- rock-salt ZnS doped with 50 at.% Mg (cation basis), zero pressure, one Zn24Mg24S48 SQS: r²SCAN+rVV10 mean atomic charge of Zn from Bader analysis 1.06 e, mean atomic charge of Mg from Bader analysis 1.71 e, mean atomic charge of S from Bader analysis -1.38 e